{"compound": "gas-phase oxygen transfer TaHCp2 + N2O → TaH(O)Cp2 + N2", "method": "PW6B95-D3(BJ)//ωB97X-D3(BJ)", "remark": "the same calculation in ωB97M-V missed its lab check on activation energies; strong spin-orbit coupling is left out; a far lower saddle may exist", "ΔH‡ (298 K, singlet path, vs. separated reactants) [kJ mol⁻¹]": -19.0}
{"compound": "the gas-phase protolysis SiH2I2 + HBr → SiHBrI2 + H2", "method": "PW6B95-D3(BJ)//ωB97X-D3(BJ)", "remark": "the same calculation in ωB97M-V missed its lab check on activation energies", "ΔH‡ (298 K, singlet path, vs. separated reactants) [kJ mol⁻¹]": 141.4}
{"compound": "gas-phase protolysis Ir(MeCp)(chd) + HBr → Ir(chd)Br + MeCpH", "system": "MeCpH: 1-methylcyclopentadiene, chd: 1,3-cyclohexadiene", "method": "PBE0-D3(BJ)//ωB97X-D3(BJ)", "remark": "the same calculation in ωB97M-V missed its lab check on activation energies; the saddle lies below the separated products", "ΔH‡ (298 K, singlet path, vs. separated reactants) [kJ mol⁻¹]": 80.5}
{"compound": "the gas-phase reaction MoH2Cp2 + SiF(OSiH3)3 → MoH2CpF + Si(OSiH3)3(cyclo[CHCHCHCHCH])", "system": "second reactant: a molecular model of a fluoride; surface modeled: silica", "method": "PW6B95-D3(BJ)//ωB97X-D3(BJ)", "remark": "not checked against measurements; the saddle lies below the separated products", "ΔH‡ (298 K, singlet path, vs. separated reactants) [kJ mol⁻¹]": 187.7}